Calculated properties

Compound  Case  Theory  Remark  Result
Cu₂HgSiTe₄(001) with a PtGeSe(010) overlayer  -  r2SCAN+rVV10 with HSE06 band edges  -  valence band offset Ev(PtGeSe) − Ev(Cu₂HgSiTe₄) -0.08 eV; conduction band offset Ec(PtGeSe) − Ec(Cu₂HgSiTe₄) 0.12 eV
Pt(311) contact on GaN(101̄0) with Ga replaced by Ge at the interface  2.02×10¹⁴ atoms/cm²  r²SCAN  the reference site may not be converged; a lone dopant may differ; an idealized interface; this method failed its lab check on Si and Ge  ΔE_seg (GaN bulk → interface) -1.79 eV
BiHf on amorphous ZrO2  -  r²SCAN  a learned potential made the glass; this method failed a lab check: effective work function on HfO₂  effective work function (EWF) 3.655 eV
NiAl(110)/Co₂MnSn(110) stack  -  r2SCAN+rVV10  -  work of separation W_sep 4.11 J/m2; shortest distance across the interface 2.42 Å; contact potential 0.38 eV
Pt3Ga on amorphous SiO2  -  r²SCAN  a learned potential made the glass  effective work function (EWF) 4.861 eV; work function of the separated electrode 5.058 eV; work of adhesion Wad for rigid separation 0.232 J/m2
crystalline CrNb on amorphous ZrO2  -  r²SCAN  a learned potential made the glass  work function of the separated electrode 3.815 eV; work of adhesion Wad for rigid separation 3.077 J/m2
Zr3Pd on amorphous HfO2  -  r²SCAN  a learned potential made the glass; this method failed a lab check: effective work function on HfO₂  effective work function (EWF) 3.491 eV
Nb₃Se₄(101̄0)/NiSi₃P₄(100) stack  -  r2SCAN+rVV10  this method failed a lab check: work of separation  work of separation W_sep 0.96 J/m2
Na(110) on Bi2O3(010) (bismite structure)  -  r2SCAN+rVV10  the interface didn't stay intact; this method failed its lab check  work of separation W_sep 1.34 J/m2; work of adhesion (limited to the metal's work of cohesion) 0.53 J/m2; wetting angle 0 °
a-Al₀.₅Si₀.₅N₁.₁₇/1L-MoTe₂ interface  -  r²SCAN  a learned potential made the glass; this method failed its lab check  gate dielectric density 2.800 g/cm^3; ε∞ of the gate dielectric 3.955
Dy(0001)/GdScO₃(110) stack  -  r2SCAN+rVV10  this method failed a lab check: work of separation  work of separation W_sep 2.19 J/m2
I41md TaP(101) on I41/amd HfSiO4(100)  -  r2SCAN+rVV10  this method failed a lab check: work of separation  work of separation W_sep 1.55 J/m2